crystal, symmetry, case, functional, remark, surface formation energy [J/m2], experiment
Fe3Mn2, Immm, "(001) face, slab thickness = 6.3 Å", MEAM (force field), -, 2.1, -
stishovite (SiO2), P42/mnm, "(001) surface, 4.0 Å film", GGA-PBE, doubtful: it includes the strain energy of another functional's geometry, 2.8, SiO2 (phase not stated): mean surface energy = 0.3 J/m²
NiSb2, Pnnm, "(010) surface, 9.5 Å film", DFT-LDA, -, 1.0, -
InGaN2, Cm, "(010) surface, 6.7 Å film", SCAN, doubtful: it includes the strain energy of another functional's geometry, 1.6, -
AuInSb2, P3m1, "(11-20) face, slab thickness = 4.3 Å", PET-OMat-S (machine-learned potential), -, 0.3, -
ordered CdS0.5Se0.5, R3m, "(11-20) face, slab thickness = 8.6 Å", GGA-PBE, -, 0.3, -
Te, P3_121, "(0001) face, slab thickness = 6.0 Å", GGA-PBE, doubtful: it includes the strain energy of another functional's geometry, 0.2, -
Al2Pd3, I4/mmm, "(110) surface, 8.7 Å film", r²SCAN, doubtful: it includes the strain energy of another functional's geometry, 1.4, -
CuPt-ordered In0.5Ga0.5As, R3m, "(11-20) face, slab thickness = 10.4 Å", GGA-PBE, doubtful: it includes the strain energy of another functional's geometry, 0.4, -
double perovskite TaLa2LiO6, -, "(010) face, slab thickness = 11.5 Å", GGA-PBEsol, -, 1.1, -
ordered Hf0.5Zr0.5N, P-6m2, "(11-20) face, slab thickness = 4.8 Å", GGA-PBEsol, doubtful: it includes the strain energy of another functional's geometry, 2.8, -
monoclinic SnCu2S3, -, "(010) face, slab thickness = 5.7 Å", SCAN, doubtful: it includes the strain energy of another functional's geometry, 0.5, -